First-principles data

Compound, Symmetry, System, Method, Remark, Result
scheelite-type lutetium orthovanadate, I4_1/a, "point defect Dy_Lu, substitution level 1/4", PBEsol+SOC, doubtful, calculated gap between filled and empty levels 0.044 eV
Ni2SrSb2, P4/nmm, "point defect v_Sr[0], simulation box of 30 atoms", MS0, -, density of states within about 0.4 eV of the Fermi level 0.582 states/eV per atom